{"formula": "Hf3Te2", "sg": "I4/mmm", "xc": "r2SCAN+rVV10, at 300 K with vibrations", "r2SCAN volume at 300 K including vibrational effects [Å3/atom]": 25.00}